Simulation summary

CaPd2B (P6222) by r²SCAN -> density of states at the Fermi level 0.49 per eV per atom
Y2Pd2Zn15 (R-3m) by r²SCAN -> density of states at the Fermi level 0.36 per eV per atom